CaPd14Bi (P4/mmm) by r²SCAN -> enthalpy of formation -0.19 eV atom⁻¹
NdFe4Sb12 skutterudite by r²SCAN -> enthalpy of formation -0.11 eV atom⁻¹
Ba2S (P4/nmm, #129) by r²SCAN+rVV10 -> enthalpy of formation -1.57 eV atom⁻¹
ZnIn2Se4 (zinc indium selenide) (P3m1, #156) by r²SCAN+rVV10 -> enthalpy of formation -0.67 eV atom⁻¹
Ca3Cr2O7 (Cmc21) by r²SCAN+U -> enthalpy of formation -2.75 eV atom⁻¹
CdInPuBr6 (P-31c, #163) by r²SCAN+U -> enthalpy of formation -1.39 eV atom⁻¹
AgSnSe2 (silver tin diselenide) (P4/mmm, #123) by r²SCAN -> enthalpy of formation -0.27 eV atom⁻¹; vs observed: AgSnSe2 (Fm-3m): formation enthalpy = -148 kJ/mol (298 K, EMF)
Mg2ZnBi2 (Ibam, #72) by r²SCAN+rVV10 -> enthalpy of formation -0.15 eV atom⁻¹